DFT results

## Be2Ni7Ti3 [R-3m]
r2SCAN meta-GGA results
highest magnetic moment on any atom: 0.65 Bohr magnetons
spontaneous magnetization: 0.12 T
spin polarization ratio at the Fermi energy (absolute value): 16 %
FM stabilisation energy against the most favourable competing order: 1 meV per magnetic atom

## ThPbF6 [Pmma]
r2SCAN+rVV10 results
atomic volume: 14.3 Å³ per atom

## K2S [P6_3/mmc]
HSEsol results
formation energy per atom: -1.09 eV atom⁻¹
experiment: K2S (Fm-3m): formation enthalpy -92 kcal/mol, or -1.33 eV/atom

## KCr2F6 [P-1]
r2SCAN+U results
highest magnetic moment on any atom: 3.11 Bohr magnetons
spontaneous magnetization: 0.00 T

## CeOF2 [Pna2_1]
r2SCAN meta-GGA results
incompressibility: 90 GPa

## IrZrB [Pnma]
DFT (PBE) results
incompressibility: 220 GPa

## BiCa2 [I4/mmm]
r2SCAN meta-GGA results
incompressibility: 34 GPa

## OsLaO4 [C2/c]
r2SCAN meta-GGA results
formation energy per atom: -2.20 eV atom⁻¹